DFT results

Formula & Case & Functional & Remark & Result \\
\hline
reaction Mo(N(CH3)2)2(NH3)* → Mo(N(CH3)2)2* + NH3* on Mo/N-terminated β-Mo2N(001) & - & harmonic transition-state theory on optB88-vdW//rev-vdW-DF2 & the same calculation in rev-vdW-DF2 missed its lab check on barriers; the program warned about an electronic state & base-10 logarithm of the per-site reverse rate constant in s⁻¹ at 300 °C and unit coverages 4.6 \\
the reaction Zn(C2H5)2* + MoO2F2* → Zn(C2H5)2F* + MoO2F* on Mo(110) & - & harmonic transition-state theory on r2SCAN+rVV10//rev-vdW-DF2 & the same calculation in rev-vdW-DF2 missed its lab check on barriers; a bond is so stretched that an adsorbate may be little more than its pieces; a lower path, on which other bonds change too, may exist; only an estimate, as no saddle converged & base-10 logarithm of the per-site reverse rate constant in s⁻¹ at 300 °C and unit coverages 5.7 \\
elementary step MoOBr$_{4}$* + * → MoOBr$_{3}$* + Br* on tetragonal MoSi$_{2}$(112) with Si termination & - & harmonic transition-state theory on optB88-vdW//rev-vdW-DF2 & the same calculation in rev-vdW-DF2 missed its lab check on barriers; further bonds break past the saddle & base-10 logarithm of the per-site reverse rate constant in s⁻¹ at 300 °C and unit coverages -0.9; log10 of the reactive uptake coefficient per gas-surface collision at T = 300 °C 0.0 \\
*Al(CH$_{3}$)$_{2}$I → *Al(CH$_{3}$)$_{2}$ + *I on Al$_{3}$Ti(110) (Al-terminated) & - & harmonic transition-state theory on optB88-vdW//rev-vdW-DF2 & the same calculation in rev-vdW-DF2 missed its lab check on barriers; no saddle, as the path falls straight to the products; further bonds break past the saddle & base-10 logarithm of the per-site reverse rate constant in s⁻¹ at 300 °C and unit coverages 10.9; log10 of the reactive uptake coefficient per gas-surface collision at T = 300 °C 0.0 \\
reaction Ti(CH3CH(CH3)O)3* → Ti(CH3CH(CH3)O)2* + CH3CH(CH3)O* on Si-terminated C49-TiSi2(021) (axes a < c < b) & - & harmonic transition-state theory on r2SCAN+rVV10//rev-vdW-DF2 & the same calculation in rev-vdW-DF2 missed its lab check on barriers; the surface itself rearranges & base-10 logarithm of the per-site reverse rate constant in s⁻¹ at 300 °C and unit coverages 4.1 \\
the reaction AlH(CH3)2Cl* + TaCl4* → Al(CH3)2Cl* + TaHCl4* on Al-terminated Al3Ta(110) & - & harmonic transition-state theory on rev-vdW-DF2 & this method missed its lab check on barriers; the barrier may be too low, as DFT didn't follow the whole path; a much lower path may exist & base-10 logarithm of the per-site reverse rate constant in s⁻¹ at 300 °C and unit coverages 1.2 \\
reaction Ru(dmbd)(CO)3* → Ru(dmbd)(CO)2* + CO* on Ru(10-15) & dmbd: 2,3-dimethylbutadiene & harmonic transition-state theory on optB88-vdW//rev-vdW-DF2 & the same calculation in rev-vdW-DF2 missed its lab check on barriers; a bond is so stretched that an adsorbate may be little more than its pieces; it probably has a faster way to split & base-10 logarithm of the per-site reverse rate constant in s⁻¹ at 300 °C and unit coverages -7.3 \\
reaction Al(acac)(CH3)2* → Al(acac)(CH3)* + CH3* on Rh(111) & acac: acetylacetonate & harmonic transition-state theory on RPBE//rev-vdW-DF2 & - & base-10 logarithm of the per-site reverse rate constant in s⁻¹ at 300 °C and unit coverages 8.6; log10 of the reactive uptake coefficient per gas-surface collision at T = 300 °C -12.8 \\
CpAl(CH$_{3}$CH(CH$_{2}$)CH$_{3}$)(ads) → Al(CH$_{3}$CH(CH$_{2}$)CH$_{3}$)(ads) + Cp(ads) on the Al/Co-terminated (110) surface of CoAl & - & harmonic transition-state theory on RPBE//rev-vdW-DF2 & - & base-10 logarithm of the per-site reverse rate constant in s⁻¹ at 300 °C and unit coverages 9.5 \\
the reaction SiHF3* → SiF3* + H* on Ni/Si-terminated NiSi(010) (axes b < a < c) & - & harmonic transition-state theory on RPBE//rev-vdW-DF2 & - & base-10 logarithm of the per-site reverse rate constant in s⁻¹ at 300 °C and unit coverages 6.9; log10 of the reactive uptake coefficient per gas-surface collision at T = 300 °C -4.8 \\